DFT results

Calculations on gaseous AlBrI2⁺ (doublet, cation of: bromodiiodoaluminium) with ωB97X-D3(BJ) yield a stockholder (Hirshfeld) charge on Al of 0.51 e, a stockholder (Hirshfeld) charge on Br of 0.00 e, a Hirshfeld (stockholder) charge of each I atom of 0.24 e, a spin population (Hirshfeld) of the aluminum atom of 0.01, a spin population (Hirshfeld) of the bromine atom of 0.00 and a Hirshfeld ρ_s per I atom of 0.50.
Calculations on gaseous AlMe2(NHMe)⁺ (doublet, cation of: dimethyl(methylamido)aluminium) with ωB97X-D3(BJ) yield a stockholder (Hirshfeld) charge on Al of 0.72 e, a Hirshfeld charge per methyl ligand of -0.09 e, a Hirshfeld charge on the methylamido ligand of 0.45 e, a spin population (Hirshfeld) of the aluminum atom of 0.05, a Hirshfeld spin density on each methyl ligand of 0 and a Hirshfeld spin population on the methylamido ligand of 0.95.
Calculations on gaseous AlPhCl (name: chloro(phenyl)aluminium) with ωB97X-D3(BJ) yield a stockholder (Hirshfeld) charge on Al of 0.38 e, a Hirshfeld charge on the phenyl ligand of -0.15 e, a stockholder (Hirshfeld) charge on Cl of -0.23 e, a spin population (Hirshfeld) of the aluminum atom of 0.78, a Hirshfeld spin population on the phenyl ligand of 0.14 and a spin population (Hirshfeld) of the chlorine atom of 0.08.
With ωB97X-D3(BJ), we obtain for gaseous AlF3(NHMe2)⁻ (doublet, in loosely held pieces, anion of: (dimethylamine)trifluoroaluminium) (remark: the ion is at best metastable) a stockholder (Hirshfeld) charge on Al of 0.19 e, a min. signed Hirshfeld charge on one F atom of -0.38 e, a most positive fluorine Hirshfeld atomic charge of -0.35 e, a spin population (Hirshfeld) of the aluminum atom of 0.86, a least positive Hirshfeld spin population of any fluorine atom of 0.04 and a maximum Hirshfeld spin population ρ_s(F) of 0.05.
Calculations on gaseous AlCl2(SMe) (name: dichloro(methanethiolato)aluminium) with ωB97X-D3(BJ) yield a stockholder (Hirshfeld) charge on Al of 0.49 e, a Hirshfeld (stockholder) charge of each Cl atom of -0.19 e and a Hirshfeld charge on the methanethiolato ligand of -0.11 e.
With ωB97X-D3(BJ), we obtain for gaseous AlH2Cl (name: chlorodihydridoaluminium) a stockholder (Hirshfeld) charge on Al of 0.52 e, a Hirshfeld (stockholder) charge of each H atom of -0.15 e and a stockholder (Hirshfeld) charge on Cl of -0.22 e.
Calculations on gaseous AlOCl2⁺ (singlet, rearranged, cation of: dichlorooxoaluminium) with ωB97X-D3(BJ) yield a stockholder (Hirshfeld) charge on Al of 0.92 e, a stockholder (Hirshfeld) charge on O of -0.21 e, a min. signed Hirshfeld charge on one Cl atom of 0.01 e and a most positive chlorine Hirshfeld atomic charge of 0.29 e.
With ωB97X-D3(BJ), we obtain for gaseous AlCl(OEt)⁺ (singlet, cation of: chloro(ethoxo)aluminium) a stockholder (Hirshfeld) charge on Al of 0.87 e, a stockholder (Hirshfeld) charge on Cl of -0.03 e and a Hirshfeld charge on the ethoxy ligand of 0.17 e.
Calculations on gaseous AlH2(NEtMe2)⁻ (singlet, anion of: (ethyldimethylamine)dihydridoaluminium) with ωB97X-D3(BJ) yield a stockholder (Hirshfeld) charge on Al of -0.41 e, a Hirshfeld charge on each terminal H atom bonded to the central Al of -0.26 e and a Hirshfeld charge on the ethyldimethylamine ligand of -0.07 e.
Calculations on gaseous AlMe(NEtMe) (name: (ethylmethylamido)(methyl)aluminium) with ωB97X-D3(BJ) yield a stockholder (Hirshfeld) charge on Al of 0.36 e, a Hirshfeld charge of the methyl ligand of -0.17 e, a Hirshfeld charge on the NEtMe ligand of -0.18 e, a spin population (Hirshfeld) of the aluminum atom of 0.80, a Hirshfeld spin population on the methyl ligand of 0.12 and a Hirshfeld fragment spin of the N-ethyl-N-methylamido moiety of 0.08.
With ωB97X-D3(BJ), we obtain for gaseous AlOF2 (name: difluorooxoaluminium) a stockholder (Hirshfeld) charge on Al of 0.82 e, a stockholder (Hirshfeld) charge on O of -0.25 e, a Hirshfeld (stockholder) charge of each F atom of -0.28 e, a spin population (Hirshfeld) of the aluminum atom of 0.05, a spin population (Hirshfeld) of the oxygen atom of 0.93 and a Hirshfeld ρ_s per F atom of 0.01.
Calculations on gaseous AlH(NMe2) (name: (dimethylamido)hydridoaluminium) with ωB97X-D3(BJ) yield a stockholder (Hirshfeld) charge on Al of 0.34 e, a Hirshfeld charge q of the H atom bonded only to the central Al of -0.15 e, a dimethylamido ligand charge (Hirshfeld) of -0.19 e, a spin population (Hirshfeld) of the aluminum atom of 0.81, a Hirshfeld spin population ρ_spin of the single-atom H substituent on the central Al of 0.10 and a Hirshfeld spin density on the NMe2 ligand of 0.08.
Calculations on gaseous AlCl(OH) (name: chloro(hydroxo)aluminium) with ωB97X-D3(BJ) yield a stockholder (Hirshfeld) charge on Al of 0.45 e, a stockholder (Hirshfeld) charge on Cl of -0.22 e, a Hirshfeld charge of the hydroxo ligand of -0.23 e, a spin population (Hirshfeld) of the aluminum atom of 0.81, a spin population (Hirshfeld) of the chlorine atom of 0.10 and a Hirshfeld ρ_s(OH ligand) of 0.09.
Calculations on gaseous Al(tBu)⁺ (doublet, cation of: (tert-butyl)aluminium) with ωB97X-D3(BJ) yield a stockholder (Hirshfeld) charge on Al of 0.65 e, a Hirshfeld charge of the tBu ligand of 0.35 e, a spin population (Hirshfeld) of the aluminum atom of 0.37 and a Hirshfeld spin population on the tert-butyl ligand of 0.64.
Calculations on gaseous AlCl3(NCMe)⁻ (doublet, anion of: (acetonitrile)trichloroaluminium) with ωB97X-D3(BJ) yield a stockholder (Hirshfeld) charge on Al of 0.40 e, a Hirshfeld (stockholder) charge of each Cl atom of -0.33 e, a Hirshfeld charge on the acetonitrile ligand of -0.41 e, a spin population (Hirshfeld) of the aluminum atom of 0.05, a Hirshfeld ρ_s per Cl atom of 0.00 and a Hirshfeld spin population on the acetonitrile ligand of 0.94.
With ωB97X-D3(BJ), we obtain for gaseous AlH(NHtBu)⁺ (singlet, cation of: (tert-butylamido)hydridoaluminium) a stockholder (Hirshfeld) charge on Al of 0.79 e, a Hirshfeld charge q of the H atom bonded only to the central Al of -0.07 e and a Hirshfeld charge on the tert-butylamido ligand of 0.28 e.